Calculated properties

At the PET-MAD-S 1.6 (machine-learned potential) level, a sheet of Mo3Se2S4 (remark: doubtful: the cell and its end members may not have kept one structure) shows a mixing enthalpy ΔH_mix with respect to MoSe2 and MoS2 in the same 2D structure of -4.386 meV per atom. At the PBE level, a nanosheet of Mo3SeS5 (remark: doubtful: the cell and its end members may not have kept one structure) shows a mixing enthalpy ΔH_mix with respect to MoSe2 and MoS2 in the same 2D structure of -0.032 meV per atom.